Within HSE06 ΔSCF on r2SCAN+rVV10 geometries, a Cl atom (bonded to Zr of the surface; accepting an H bond from O) of reacted Si(nPr)Cl3 (split into C3H7Cl2Si (on O and Zr) and Cl (on Zr)) on hydroxylated monoclinic ZrO2(-111), with 4.5 bridging OH per nm² (coverage 0.75 per nm²) (remark: not checked against measurements; other products may be lower) is found to have a core-level Cl 2p3/2 binding-energy shift (relative to Cl bonded to Si in gaseous Si(nPr)Cl3) of -3.86 eV.